Calculated properties

Task: estimate the HSE result for CsCuGeSe3 in P4cc, #103.
Answer: calculated minimum direct band gap 2.26 eV, ρ_calc 4.25 g/cm3 and energy relative to competing phases 17 meV per atom

Task: estimate the r²SCAN result for the (11-20) MoO2F2 surface in R3c, #161.
Answer: specific surface energy 0.19 J/m²